Simulation summary

We ran rev-vdW-DF2 on SiCl2OC(CH3)(CHC(CH3)(O)) on CoSi2(111) terminated by silicon and found that its shortest bond from adsorbate O to surface Si is 1.73 Å, its shortest bond from adsorbate C to surface Co is 2.28 Å, its shortest bond from adsorbate C to surface Si is 1.94 Å, its shortest bond from adsorbate Si to surface Co is 2.23 Å, its shortest bond from adsorbate Si to surface Si is 2.83 Å and its shortest bond from adsorbate Cl to surface Si is 2.54 Å.